{"formula": "C2 O6 Ta1", "sg": "Pbam", "xc": "r2SCAN+rVV10", "net spin moment [μ_B/atom]": 0.0}
{"formula": "Al2 Cu2 Mn1 Ni1", "sg": "P4/mmm", "xc": "r2SCAN", "net spin moment [μ_B/atom]": 0.0}
{"formula": "Al6 O10", "sg": "C2/m", "xc": "r2SCAN+rVV10", "crystal density [g/cm³]": 3.61, "energy relative to competing phases [meV atom⁻¹]": 75, "cohesive energy [eV per atom]": 6.27}
{"formula": "Ba1 F12 Sb2", "sg": "P1̄", "xc": "r2SCAN+rVV10", "formation energy [eV per atom]": -2.9}